First-principles data

Formula	Symmetry	Case	Functional	Remark	Result
gas-phase reaction Mo(N(CH3)2)4 + SiH3OH → Mo(N(CH3)2)3(OSiH3) + HN(CH3)2	-	second reactant: a molecular model of a lone silanol, in its smallest model; surface modeled: silica	ωB97M-V//ωB97X-D3(BJ)	not checked against measurements	Δ$_r$H(298 K) -29.6 kJ/mol; Gibbs free energy of the products relative to the reactants at 100 °C and 1 bar -37.1 kJ/mol; Gibbs free energy of the products relative to the reactants at 200 °C and 1 bar -38.9 kJ/mol; Gibbs free energy of the products relative to the reactants at 300 °C and 1 bar -40.6 kJ/mol; Gibbs free energy of the products relative to the reactants at 400 °C and 1 bar -42.2 kJ/mol
organosilicate glass (SiCOH) in porous form (methyl:Si = 2:3, cell formula Si$_{27}$C$_{18}$O$_{45}$H$_{54}$)	-	reaction Si-O + H2O → Si-OH + H-O of one molecule with one Si-O bond, in the activated complex formed at one typical bond 1.63 Å long, with 3 O and 1 C around the attacked silicon and 2 Si around the outgoing oxygen at 134° to the bond	r2SCAN+rVV10	the glass is a bond-switching model	partial-Hessian imaginary frequency (remaining host atoms fixed) 133 cm^-1; interatomic distance from the attacked Si center to the leaving-group O 1.87 angstrom; Si–O distance (attacked atom to the molecule's O) 1.81 angstrom; distance of the transferred hydrogen atom from the molecule's oxygen atom 1.47 angstrom; distance d(O–H) between the leaving and transferred atoms 1.05 angstrom
Rh(CH$_2$CHCH$_2$)(CO)* fragmentation step giving Rh(CH$_2$CHCH$_2$)* + CO* on an Rh(111) slab	-	-	optB88-vdW//rev-vdW-DF2	the same calculation in rev-vdW-DF2 missed its lab check; an earlier saddle may be higher	forward barrier E$_a$,fwd, referenced to the adsorbed reactant 0.20 eV
amorphous SiO2 with 2.1 OSiMe3 and 2.1 OH per nm²	-	band of the symmetric Si-O stretch of OH bonded to Si (mixed with the bend of OH bonded to Si; motion of the slab's own bonds; one mode per cell), 1.5 nm² cell	r2SCAN+rVV10	such values missed their lab check in r2SCAN+rVV10; one small patch, and a learned potential made the glass	harmonic vibrational frequency 949 cm^-1
Ni1 Si1	No. 62	sulfur trapped by the nickel vacancy	RPBE on rescaled r2SCAN geometries	not checked against measurements	log₁₀ c$_v$ for 50% S trapping at 100 °C (c$_v$ in vacancies per host atom) -26.4; log₁₀ c$_v$ for 50% S trapping at 400 °C (c$_v$ in vacancies per host atom) -14.8; log₁₀ c$_v$ for 50% S trapping at 800 °C (c$_v$ in vacancies per host atom) -9.4
β-Si3N4	P63/m	O on N's site next to P on Si's site, in its lowest form at each charge	hybrid DFT (HSE06)	the pair may not be bound; not checked against measurements	E(2+/0) - E$_{VBM}$ 1.81 eV; pressure coefficient of the energy separation from the VBM up to the (+2/0) level 10 meV/GPa; pressure coefficient of the depth of the (+2/0) charge transition level below the conduction band edge 4 meV/GPa
amorphous Al2O3 with 7.2 OH per nm²	-	reaction Ru(tmm)(CO)3 → Ru(tmm)(CO)2* + CO (Ru(tmm)(CO)3 = tricarbonyl(trimethylenemethane)ruthenium) at a full inhibitor layer of (dimethylamino)trimethylsilane (bound by SiMe3(NMe2) + H* → SiC3H9* + C2H7N; 2.7 per nm²), less one molecule per cell,, 1.11 nm² cell, gas at 10 Pa	transition-state theory on HSE06-D3(BJ)//r2SCAN+rVV10	not checked against measurements; one patch of a glass that a learned potential made; the slab has a lower form; with estimated vibrations	log10 of the site-normalised net rate (s⁻¹) at 150 °C, parallel reactions not considered -13.2; log10 of the site-normalised net rate (s⁻¹) at 250 °C, parallel reactions not considered -10.8; log10 of the site-normalised net rate (s⁻¹) at 350 °C, parallel reactions not considered -9.2
a-InGaZnO$_4$ functionalized with OH at 6.9 groups/nm²	-	surface Ga atom (bonded to 4 O, and to O of the adsorbate; 2.4 Å below the adsorbate-free surface's top heavy atom) beside intact adsorbed acetic acid, coverage = 0.86/nm2	r2SCAN ΔSCF on r2SCAN+rVV10 geometries	its lab check passed, but had no case like this; one small patch, and a learned potential made the glass; the surface is metastable, as it has a lower form	Ga 2p3/2 CLS relative to the substrate component 0.61 eV; initial-state contribution to the Ga 2p3/2 core-level shift relative to the substrate peak 0.37 eV; final-state (screening) contribution to the Ga 2p3/2 binding energy shift from the substrate line 0.24 eV